DFT results

Task: estimate the r2SCAN result for Si6 Ta1 Ti1 V1 (#3) (-3% biaxial strain in the (001) plane, other dimensions held).
Answer: N(E) within ~0.2 eV of EF 0.248 states/eV per atom, E(ε) − E(0) 40.69 meV per atom and ⟨σ∥⟩ (tension positive) -16.98 GPa